Formula, Space group, Functional, Result
Sc₂Si, Pnma, r²SCAN, ΔE_f -0.7 eV per atom
AgBiPtS₃, P2₁2₁2₁, r²SCAN, average Bader volume of Ag 19.7 Å^3; average Bader volume of Bi 23.7 Å^3; average Bader volume of Pt 21.0 Å^3; average Bader volume of S 22.4 Å^3
Hf₂FeRh, Fm3̄m, r²SCAN, unscreened Drude ħω_p 4.36 eV; energy of the lowest plasmon mode 13.20 eV; absorptance averaged over the solar spectrum in the opaque limit 44 %; daylight transmission at 10 nm thickness 22 %; avg. Im ε_inter for λ from 800 to 2500 nm 28
YRhAs, P2₁/m, r²SCAN, average Bader volume of Y 14.6 Å^3; average Bader volume of Rh 19.9 Å^3; average Bader volume of As 20.8 Å^3